First-principles data

Compound & Symmetry & Theory & Remark & Result \\
\hline
defect chalcopyrite ZnGa2Te4 & I-4 & Boltzmann equation in the hybrid HSE06 & - & κ_C/(κ_P + κ_C) at 300 K (phonon BTE, HSE06) 0.76 %; κ_L anisotropy (max/min) at 300 K from the HSE06 phonon BTE 1.23; smallest principal value of the HSE06 BTE lattice thermal conductivity tensor at 300 K 4.89 W m-1 K-1; average phonon linewidth-to-frequency ratio at 300 K from the Boltzmann transport equation with HSE06 0.83 %; directionally averaged HSE06 κ_L at 300 K 5.3 W m-1 K-1 \\
(012)-oriented Sr2Au5Zn5 surface & Pmmm, orthorhombic & DFT-r2SCAN & - & specific surface energy 0.9 J/m² \\
P2Te3 & P2_1/c, monoclinic & HSE06+D3 & - & calculated electronic band gap 1.1 eV \\
olivine MgCoSiO4 & - & r2SCAN+U & - & ρ 3.97 g/cm^3; energy relative to competing phases 13 meV/atom \\
chalcopyrite magnesium germanium diarsenide & - & HSEsol & - & calculated electronic band gap 1.6 eV \\
BaCuTe2 & P4/nmm, tetragonal & DFT-r2SCAN & - & ρ 6.09 g/cm^3; energy relative to competing phases 28 meV/atom; cohesive energy E_c 3.70 eV per atom; total density of states (TDOS) at E_F 0.19 per eV per atom \\
Ba3Fe2Ge4O14 & C2, monoclinic & DFT-HSE06 & without scattering by spins & 300 K lattice thermal conductivity (LTC) along a from the Peierls–Boltzmann equation using HSE06 1.79 W m-1 K-1; HSE06 phonon thermal conductivity in the b direction at 300 K from Boltzmann transport theory 1.81 W m-1 K-1; lattice part of the thermal conductivity parallel to c at 300 K (Boltzmann transport theory, HSE06 hybrid DFT) 2.50 W m-1 K-1; orientation-averaged phonon thermal conductivity at 300 K excluding phonon-isotope scattering (BTE with the HSE06 hybrid functional) 2.04 W m-1 K-1; lattice contribution to the thermal conductivity at 300 K, maximum over all directions (Boltzmann transport, HSE06) 2.51 W m-1 K-1 \\
ordered CuIn0.5Al0.5Te2 & I-4, tetragonal & DD-r2SCANH with spin-orbit coupling & - & difference between the lowest direct and fundamental band gaps (E_dir − E_g) in DD-r2SCANH 0.00 eV \\
ordered BeSiAs0.5P1.5 & C2, monoclinic & DFT-r2SCAN & - & bulk modulus B_0 96 GPa \\
InAlSb2 & P-4m2 & DFT-r2SCAN & - & lattice contribution to the thermal conductivity along a at 300 K (Boltzmann transport, r2SCAN functional) 18.46 W m-1 K-1; r2SCAN lattice thermal conductivity κ_L in the b direction at 300 K from the phonon Boltzmann equation 18.46 W m-1 K-1; c-axis lattice thermal conductivity at 300 K from the Boltzmann transport equation with r2SCAN 14.26 W m-1 K-1; MFP below which phonons contribute 50% of κ_lat at 300 K (r²SCAN, BTE) 228.1 nm; direction-averaged phonon thermal conductivity of the isotopically pure crystal at 300 K from the Boltzmann transport equation with r2SCAN 17.20 W m-1 K-1; proportion of heat-carrying phonon scattering due to four-phonon interactions in an r2SCAN BTE calculation at 300 K 15.9 % \\
SnGe2O6 & C2/c, monoclinic & r2SCAN+rVV10, without spin-orbit coupling, over all directions & - & electron effective mass m* 0.35 m_e \\
NiAuBi2 & P-3m1 & DFT-r2SCAN & - & bulk modulus B_0 89 GPa \\